First-principles data

## YPd2Ga, thin film exposing the (100) face, thickness of about 7 Å, with substitution of the outermost Ga by In
DFT (PBEsol) results
density of states within about 0.2 eV of the Fermi level: 0.612 states/eV per atom

## La2Cu3Ga6 [P31m, trigonal], neutral antisite Cu on the Ga sublattice (CuGa) (3-fold site), supercell of 33 atoms
r2SCAN meta-GGA results
density of states within about 0.4 eV of the Fermi level: 0.481 states/eV per atom

## (0 0 1)-oriented Ti6Ru5Ir surface [Immm, orthorhombic], film 12.9 angstroms in thickness
MS-PBEl results
density of states within about 0.2 eV of the Fermi level: 0.577 states/eV per atom

## Mn2TiS4 [C2/m, monoclinic]
r2SCAN meta-GGA results
remark: doubtful
volume: 18.2 Å³/atom

## Ba2TiNbO6 [Fm-3m, cubic], neutral native Ba interstitial (Ba_i), pure-element reservoirs, 30-atom supercell
HSE06 hybrid DFT results
remark: doubtful: it includes the strain energy of another functional's geometry
formation energy: 10.90 eV

## Ca2IrInN [P4/mmm, tetragonal], Pt substitutional on Ir (PtIr), 1 out of 6
r2SCAN meta-GGA results
substitution energy: 0.11 eV

## (1 1 0)-oriented ordered TaW0.2Mo0.8 surface [P4/mmm, tetragonal], film 4.5 angstroms in thickness
DFT (PBEsol) results
density of states within about 0.2 eV of the Fermi level: 1.412 states/eV per atom

## Cu2HgSiS4 [Pmn21]
r²SCANh results
theoretical band gap: 1.47 eV